Calculated properties

We ran r²SCANh on Ba substituting for Rb in Rb2NiF5 [P4/mmm] (1 in 8) and found that its theoretical widest gap near the Fermi level is 2.016 eV, its theoretical gap between filled and empty levels is 0.000 eV, its net spin moment of the cell is 5 μB and its largest spin moment on one atom is 1.199 μB.